Simulation summary

## MnP-type tungsten phosphide, -0.75% uniaxial strain along [010]
r²SCAN results
electronic density of states near the Fermi level (within about 0.2 eV): 0.367 states/eV per atom
strain-induced change in total energy: 0.751 meV atom⁻¹
applied uniaxial stress (σ > 0 for tension): -2.103 GPa

## Mn4TaNbO9 (P3c1, trigonal), on the lattice of Mg4TaNbO9
r²SCAN results
magnetic moment: 1.33 μB/atom